Computed values

SiAs4S8 in #216; r2SCAN+rVV10, without spin-orbit coupling, at 300 K; density-of-states mass of the electrons 0.92 mₑ; density-of-states mass of the holes 2.79 mₑ